DFT results

[DFT (r2SCAN)] CdBeS2 in Pmc21: elastic stiffness constant C44 = 31.3 GPa, elastic stiffness constant C55 = 26.8 GPa, elastic stiffness constant C66 = 24.4 GPa
[DFT (r2SCAN)] SrAg2GeSe2S2 in C2: elastic stiffness constant C11 = 75.0 GPa, elastic stiffness constant C12 = 36.2 GPa, elastic stiffness constant C13 = 37.8 GPa, elastic stiffness constant C22 = 49.3 GPa, elastic stiffness constant C23 = 35.9 GPa, elastic stiffness constant C33 = 73.8 GPa